Q: What does DFT (r2SCAN) give for a F–Al defect pair (FN–AlGa) in wurtzite gallium mononitride (P63mc, #186) (charge +2, atom: N with 1 Al at 1.85 Å and 3 Ga at 1.96 to 1.98 Å, 1.8 Å from the defect)?
A: The ground-state Bader charge of N is -1.83 e and the N Bader charge variation ΔQ with respect to the perfect lattice is -0.22 e.

Task: estimate the r2SCAN on r2SCAN+rVV10 geometries result for an N atom (in C2H11AlHfN3; bonded to H, Al and Hf; donating an H bond to N) of the adsorbed product of the step Hf-N-H* + AlMe3 → Hf-N-AlMe2* + CH4 (earlier: HfCl4 binds at N-H and loses Cl as HCl, then NH3 replaces the grafted group's Cl with NH2, releasing HCl (three times)) on β-Si3N4 (0001) facet functionalized with NH2 at 6.0/nm² and NH at 6.0/nm² (0.67 nm⁻² coverage) (remark: the product may have lower forms).
Answer: ground-state Bader charge of N -1.74 e, atoms-in-molecules (AIM) charge on N with the core vacancy present and its charge counted -1.43 e and gain in QTAIM electron population of the adsorbate due to the core hole (exaggerates the charge transfer) 0.22

Q: What does r2SCAN on r2SCAN+rVV10 geometries give for a surface N atom (bonded to 5 Ti, and to Mo of the adsorbate; level with the adsorbate-free surface's top heavy atom) beside intact adsorbed MoF6 on TiN(100) (clean surface) (0.86 nm⁻² coverage)?
A: The ground-state Bader charge of N is -1.71 e and the atoms-in-molecules (AIM) charge on N with the core vacancy present and its charge counted is -1.45 e.

Q: What does r2SCAN on r2SCAN+rVV10 geometries give for an N atom (bonded to 2 C, and to Si of the surface) of intact adsorbed pyridine on F-terminated Si(100)-(2×1) (one F per dimer atom) (0.85 nm⁻² coverage) (remark: at best metastable, as a reacted form is lower; less sure, as electrons probably drifted into a level that the hole pulls down)?
A: The atoms-in-molecules (AIM) charge on N with the core vacancy present and its charge counted is -1.33 e and the gain in QTAIM electron population of the adsorbate due to the core hole (exaggerates the charge transfer) is 0.33.

Task: estimate the r2SCAN on r2SCAN+rVV10 geometries result for an N atom (bonded to 2 C and Ta; one of 3 alike) of gaseous (tert-butylimido)tris(dimethylamido)tantalum (Ta(NtBu)(NMe2)3) (isolated molecule).
Answer: ground-state Bader charge of N -1.29 e and atoms-in-molecules (AIM) charge on N with the core vacancy present and its charge counted -1.19 e

Task: estimate the DFT (r2SCAN) result for an O–Ga defect pair (ON–GaAl) in 2H-aluminium nitride (charge +1, atom: N with 3 Al at 1.89 to 1.90 Å and 1 Ga at 1.90 Å, 1.9 Å from the defect).
Answer: ground-state Bader charge of N -2.18 e and N Bader charge variation ΔQ with respect to the perfect lattice 0.23 e

Task: estimate the r2SCAN on r2SCAN+rVV10 geometries result for an N atom (in C6H16HfN2; bonded to 2 C and Hf) of the adsorbed product of the step O-H* + O-Hf(NEtMe)3* → (O)2Hf(NEtMe)2* + HNEtMe (earlier: Hf(NEtMe)4 binds at O-H and loses NEtMe as HNEtMe) on surface-hydroxylated m-HfO2(-111) (2.3 OH_t and 2.3 OH_br per nm²) (0.76 nm⁻² coverage) (remark: the product may have lower forms).
Answer: ground-state Bader charge of N -1.31 e, atoms-in-molecules (AIM) charge on N with the core vacancy present and its charge counted -1.20 e and gain in QTAIM electron population of the adsorbate due to the core hole (exaggerates the charge transfer) 0.22

Task: estimate the DFT (r2SCAN) result for a H–Si defect pair (H_{i}–Si_{B}) in zinc blende boron nitride (defect charge of 0).
Answer: mean Bader charge per atom for 3 N atoms lying 1.7 Å from the defect center -2.26 e, mean Bader charge per atom for 3 B atoms lying 1.9 Å from the defect center 2.19 e, mean Bader charge per atom for 3 N atoms lying 2.3 Å from the defect center -2.20 e, atoms-in-molecules (AIM) charge of one nitrogen atom 2.5 Å from the defect's center -2.24 e, mean Bader charge per atom for 4 B atoms lying 2.8 Å from the defect center 2.20 e and mean Bader charge per atom for 3 B atoms lying 3.3 Å from the defect center 2.19 e